Computed values

The B_C defect in Ti3AuC (Pm-3m) (site fraction 1/8) was studied in AM05 (remark: doubtful: it includes the strain energy of another functional's geometry), where its substitutional energy equals 1.5 eV.

A nanosheet of CaS2O6 (R3) (2L) was studied in r2SCAN+D3(BJ) (remark: doubtful), where its electron affinity (EA) equals 2.2 eV.

Within HSEsol, the (11-20) surface of InGa4N2As3 (R3m) (5.6 Å film) (remark: doubtful: the cell's symmetry or starting geometry may have kept it from a lower structure) is found to have a calculated bandgap energy of 1.2 eV.

Within rev-vdW-DF2, a neutral O vacancy (next to 1 Al) in CdAl2SnO6 (P-3m1) (30-atom cell, from the pure elements) is found to have a defect formation enthalpy ΔHf of 2.2 eV.

ScCu2Al3 (P6/mmm) was studied in PBEsol, where its ΔEf equals -0.3 eV per atom.

a (010)-oriented Sr4O3F2 surface (C2/m) (film thickness 7.2 Å) was studied in optPBE-vdW, where its VBM depth below vacuum equals 3.8 eV.

Within BEEF-vdW, a slab cut parallel to the (110) plane of Ti3TaNb (film thickness ~10 Å, plane indexed on the ordered lattice, Sc replacing the outermost Nb atoms) is found to have an E_vac − EF of 3.5 eV.

Within PBEsol, In6Ga2Te6SeS (P1) is found to have a mean S–neighbor distance (6 nearest neighbors) of 2.816 angstrom.

TiVS3 (P21/m) was studied in HSE06, where its density of electronic states g(E) within roughly 0.2 eV on either side of the Fermi level equals 0.327 states/eV per atom.

K6AsBi (P-6m2) was studied in r2SCAN+rVV10 (remark: doubtful: it includes the strain energy of another functional's geometry), where its ΔEf equals -0.5 eV per atom.

a (111)-oriented Sc6In2N surface (Fm-3m) (film thickness 15.4 Å) was studied in HSE06 (remark: doubtful: it includes the strain energy of another functional's geometry), where its specific surface energy equals 1.2 J m⁻².

a (11-20)-oriented InGa4PAs4 surface (R3m) (film thickness 4.0 Å) was studied in HSE06, where its electron affinity (EA) equals 3.4 eV.